First-principles data

compound, symmetry, system, method, remark, result
Ir(111)-(2×2) with 0.25 ML of O in fcc sites, -, "C atom (bonded to H and 2 C, and to O of the surface) of intact adsorbed benzene, adsorbed at a surface density of 0.98 × 10¹⁴ per cm²", r2SCAN ΔSCF on r2SCAN+rVV10 geometries, not checked against measurements; a bond of the surface opens, "core-level C 1s binding-energy shift (relative to C bonded to H and 2 C in gaseous C6H6, after adding the adsorbate-free surface's work function) 0.78 eV; initial-state part of the C 1s shift (relative to C bonded to H and 2 C in gaseous C6H6, after adding the adsorbate-free surface's work function) 2.91 eV; final-state (screening) part of the C 1s shift (relative to C bonded to H and 2 C in gaseous C6H6, after adding the adsorbate-free surface's work function) -2.13 eV"
hydroxylated monoclinic HfO2 (-111) facet with 2.3 terminal OH and 2.3 μ-OH groups per nm², -, "C atom (in C4H10Al; bonded to 2 H, C and Al; C-C 1.53 Å, C-Al 2.01 Å) of the adsorbed product of the step O-H* + AlEt3 → O-AlEt2* + C2H6, adsorbed at a surface density of 0.76 × 10¹⁴ per cm²", PBEsol ΔSCF on r2SCAN+rVV10 geometries, not checked against measurements; the product may have lower forms, "XPS chemical shift of C 1s with respect to C bound to 2 H, C and Al in gaseous triethylaluminium -0.81 eV"
hydroxylated α-Al2O3(0001) surface with 15.3 bridging OH groups per nm², -, "C atom (in CH3O3S; bonded to 3 H and S) of the adsorbed product of the step OH* + MeSO3H → O3SMe* + H2O, adsorbed at a surface density of 0.73 × 10¹⁴ per cm²", PBEsol ΔSCF on r2SCAN+rVV10 geometries, not checked against measurements; the product may have lower forms, ΔEB(C 1s) relative to gas-phase MeSO3H (C bound to 3 H and S) -2.34 eV
"bare CoSi2(111), ending in a Si-Co-Si trilayer", -, "C atom (bonded to O and Mo, and to Co of the surface) of intact adsorbed Mo(CO)6, coverage 0.91 per nm²", r2SCAN ΔSCF on r2SCAN+rVV10 geometries, "not checked against measurements; at best metastable, as a reacted form is lower", "chemical shift ΔEb of the C 1s photoelectron line after adding the work function of the surface without adsorbates, taking C attached to O and Mo in gas-phase Mo hexacarbonyl as zero -3.01 eV; initial-state part of the C 1s shift (relative to C bonded to O and Mo in gaseous hexacarbonylmolybdenum, after adding the adsorbate-free surface's work function) 0.72 eV; final-state (screening) part of the C 1s shift (relative to C bonded to O and Mo in gaseous hexacarbonylmolybdenum, after adding the adsorbate-free surface's work function) -3.73 eV"
clean a-InGaZnO4 slab, -, "C atom (bonded to H, 2 C and Mg; one of 2 alike) of intact adsorbed MgCp2, adsorbed at a surface density of 0.86 × 10¹⁴ per cm²", PBEsol ΔSCF on r2SCAN+rVV10 geometries, "not checked against measurements; one small patch, and a learned potential made the glass; partly dissociated, with a bond stretched by over 18%; at best metastable, as a reacted form is lower", "C 1s CLS (zero at C attached to H, 2 C and Mg in gas-phase Mg(Cp)2) -0.47 eV"
clean Cu(111) surface, -, "C atom (bonded to 3 H and C) of intact adsorbed BuNH2, adsorbed at a surface density of 1.14 × 10¹⁴ per cm²", r2SCAN ΔSCF on r2SCAN+rVV10 geometries, not checked against measurements; the hole is probably overscreened in this small cell, "core-level C 1s binding-energy shift (relative to C bonded to 3 H and C in gaseous BuNH2, after adding the adsorbate-free surface's work function) -0.77 eV; final-state (screening) part of the C 1s shift (relative to C bonded to 3 H and C in gaseous BuNH2, after adding the adsorbate-free surface's work function) -1.77 eV"
α-cristobalite SiO2(101) with 4.9 single silanols per nm², -, "C atom (in C3H9O3Si; bonded to 3 H and O) of the adsorbed product of the step O-SiMe3* + O3 → O-SiMe2(OOOMe)* (earlier: SiMe3(NMe2) binds at O-H and loses NMe2 as HNMe2), coverage 0.61 per nm²", PBEsol ΔSCF on r2SCAN+rVV10 geometries, not checked against measurements; the product may have lower forms, C 1s core-level shift (CLS) from the C site with 3 H and one Si as nearest neighbors in an isolated DMATMS molecule 2.65 eV
clean (10-10)-oriented AlN surface, -, "C atom (bonded to 2 O, and to N of the surface) of intact adsorbed CO2, adsorbed at a surface density of 1.08 × 10¹⁴ per cm²", r2SCAN ΔSCF on r2SCAN+rVV10 geometries, "not checked against measurements; less sure, as electrons probably drifted into a level that the hole pulls down", C 1s core-level shift with respect to C bound to 2 O atoms in gaseous CO2 -3.43 eV; screening term in ΔEB(C 1s) relative to C bound to 2 O in CO2(g) -3.22 eV
clean (110)-oriented RuAl surface, -, "C atom (bonded to 3 H and Ga, and to Ru of the surface; one of 2 alike) of intact adsorbed GaMe3, adsorbed at a surface density of 1.00 × 10¹⁴ per cm²", RPBE ΔSCF on r2SCAN+rVV10 geometries, "not checked against measurements; at best metastable, as a reacted form is lower", "C 1s CLS (ref.: C bonded to 3 H and Ga in GaMe3 gas, WF of adsorbate-free surface added) -1.59 eV"
clean C54 TiSi2(001) surface, -, "C atom (bonded to 3 H and Si; one of 4 alike) of intact adsorbed SiMe3(NHSiMe3), adsorbed at a surface density of 0.64 × 10¹⁴ per cm²", PBEsol ΔSCF on r2SCAN+rVV10 geometries, "not checked against measurements; the thin slab distorts; the surface is metastable, as it has a lower form; a bond of the surface opens; the hole is probably overscreened in this small cell", "core-level C 1s binding-energy shift (relative to C bonded to 3 H and Si in gaseous SiMe3(NHSiMe3), after adding the adsorbate-free surface's work function) -0.79 eV"
bare Ru(0001), -, "C atom (bonded to 2 H and O, and to Ru of the surface) of intact adsorbed HCHO, coverage 0.99 per nm²", RPBE ΔSCF on r2SCAN+rVV10 geometries, not checked against measurements, "C 1s core-level shift (CLS) referenced to C coordinated by 2 H and O in gas-phase HCHO, aligned to the vacuum level by adding the adsorbate-free surface's work function -5.37 eV"
4H-SiC, P63mc, "As on Si's site next to B on C's site, 4H polytype, charge 0, on the C site with 4 Si at 1.89 Å and the Si site with 4 C at 1.89 to 1.90 Å, atom: C with 3 Si at 1.88 to 1.90 Å and 1 As at 1.94 Å, 1.9 Å from the defect", PBEsol ΔSCF on r2SCAN geometries, such values missed their lab check, C 1s core-level shift relative to the same site in the perfect crystal 0.48 eV; C 1s XPS chemical shift vs. the mean of all carbon sites in the defect-free crystal 0.51 eV